First-principles data

Compound; System; Theory; Remark; Result
a-Si2N2O; one Ar atom; rev-vdW-DF2 on r2SCAN+rVV10 geometries; "not checked against measurements; a learned potential made the glass"; overall permeation barrier along the optimal minimum-energy path (MEP) through the glass, referenced to the isolated gas species (5-cell median) 4.67 eV
organosilicate glass (SiCOH) with 25% of the bridging O atoms replaced by CH2 (Si32C16O48H32 supercell); one H2O molecule; r2SCAN+rVV10; "not checked against measurements; the glass is a bond-switching model"; "overall permeation barrier along the optimal minimum-energy path (MEP) through the glass, referenced to the isolated gas species (5-cell median) 0.00 eV; median ZPE-corrected permeation barrier over 5 cells, from the free gas to the highest point of the easiest path through the amorphous network 0.09 eV; diffusion energy barrier ΔE_diff (top of the easiest pathway through the glass, with the lowest-energy site as zero), median value for 5 cells 0.53 eV; ZPE-corrected diffusion barrier (highest point on the lowest-barrier path through the glass, relative to the most stable site, median of 5 cells) 0.53 eV"
a-SiCN:H with 21 at.% H (modeled as Si46N32C26H28); one Ar atom, at one cell's bottleneck, in a ring of 6 Si, 3 C and 3 N atoms, centred 0.64 Å from the nearest atom of the undisturbed glass, closest contact Ar to H 2.30 Å; r2SCAN on r2SCAN+rVV10 geometries; "not checked against measurements; the glass is a bond-switching model; bonds of the glass change"; "percolation barrier for permeation through the glass, measured from the free gas 4.54 eV; overall diffusion barrier along the optimal minimum-energy path (MEP) through the glass, referenced to the lowest-energy site 4.55 eV"
a-SiO2 (1 OH per 6 Si, Si36O75H6 supercell); one triplet O2 molecule, at one cell's bottleneck, in a ring of 10 Si and 10 O atoms, centred 2.28 Å from the nearest atom of the undisturbed glass, closest contact O to O 2.58 Å; r2SCAN+rVV10; "not checked against measurements; the glass is a bond-switching model; the search can miss sites where the gas takes an electron or reacts"; "percolation barrier for permeation through the glass, measured from the free gas 0.21 eV; overall diffusion barrier along the optimal minimum-energy path (MEP) through the glass, referenced to the lowest-energy site 0.51 eV; ZPE correction to the activation energy of permeation 0.04 eV"